Computed values

Ru(C5H5)2/IrO2(110) (clean surface) (molecular adsorption, coverage 0.83 nm⁻²) was studied in rev-vdW-DF2 (remark: partly dissociated, with a bond stretched by over 18%; distant slab atoms move, so it may depend on the cell's size; the thin slab distorts), where its shortest bond from adsorbate Ru to surface Ir equals 2.46 Å.